DFT results

[RPBE//r2SCAN+rVV10] amorphous AlF3, reaction Al(CO)2* + 3 F* → Al vacancy + AlF3(CO)2(g) at a top Al atom (originally bonded to 5 F), lateral cell area of 1.39 nm² (remark: not checked against measurements; a state may be metastable; one site of one small amorphous model): energy cost of releasing the etch product from the surface into the gas phase = 1.06 eV
[r2SCAN+rVV10] F-covered monoclinic ZrO2(-111), 18.0 F atoms/nm², reaction Zr(NH2)* + 3 F* → Zr vacancy + ZrF3(NH2)(g) at a top Zr atom (originally bonded to 6 F; already out on the surface, 6.4 Å from its lattice site), with surface reconstruction, 1.33 nm² surface cell (remark: not checked against measurements; includes a rearrangement of the surface; the surface has many rebuilt forms, and lower ones may exist; the surface is metastable, as it has a lower form): energy cost of releasing the etch product from the surface into the gas phase = 3.04 eV
[rev-vdW-DF2//r2SCAN+rVV10] amorphous ZrF4, reaction Zr(PMe3)* + 4 F* → Zr vacancy + ZrF4(PMe3)(g) at a top Zr atom (originally bonded to 6 F), lateral cell area of 1.39 nm² (remark: not checked against measurements; one site of one small amorphous model): energy cost of releasing the etch product from the surface into the gas phase = 2.89 eV